Computed values

crystal & system & functional & remark & initial-state In 1s binding-energy shift (relative to its element's mean in the defect-free film) [eV] & initial-state In 1s binding-energy shift (relative to the same atom without the defect) [eV] \\
\hline
amorphous InGaZnO4 (cooled at 270 K/ps) & In atom (bonded to 5 O; 3.78 Å from the defect) at an O vacancy holding two H (charge +2; as one H on metal and a hydroxyl; the missing O was bonded to 1 In, 1 Ga and 2 Zn; nearest metals Ga at 1.8 Å, Zn at 2.1 Å, In at 2.3 Å, Zn at 2.5 Å and Zn at 3.3 Å) & r²SCAN & not checked against measurements; a learned potential made the glass; without the cell's charged background, about 0.2 eV higher per unit of positive charge; with the core hole its sign may differ & 0.23 & -0.02 \\
a-In–Ga–Zn–O with cation ratio In:Ga:Zn = 4:1:1 & In atom (bonded to 5 O; 3.87 Å from the defect) at an O vacancy holding one H (charge -1; as H on metal; the missing O was bonded to 2 In and 2 Ga; nearest metals Ga at 1.8 Å, Ga at 2.2 Å, In at 2.3 Å, In at 2.3 Å and Ga at 3.4 Å) & r²SCAN & not checked against measurements; a learned potential made the glass; the structure isn't a minimum in HSE06; it may ionize in a larger cell; metals trap two of the electrons, and in HSE06 such forms are almost never as stable as charge +1; without the cell's charged background, about 0.2 eV higher per unit of positive charge; with the core hole its sign may differ & -0.01 & 0.02 \\
a-In–Ga–Zn–O with cation ratio In:Ga:Zn = 10:1:1 & In atom (bonded to 7 O; to 6 O without the defect; 2.40 Å from the defect) at interstitial H (charge -1; as a hydroxyl; nearest metals Ga at 2.4 Å, In at 2.4 Å, Zn at 2.6 Å, In at 2.8 Å and In at 3.1 Å) & r²SCAN & not checked against measurements; a learned potential made the glass; metals trap two of the electrons, and in HSE06 such forms are almost never as stable as charge +1; includes a lasting rearrangement of the glass; without the cell's charged background, about 0.2 eV higher per unit of positive charge; with the core hole its sign may differ & 0.37 & 0.19 \\